{"compound": "CaMgO₈Pt₆", "space_group": "Pm3̄, no. 200", "method": "DFT (PBEsol)", "V/N [A^3/atom]": 12}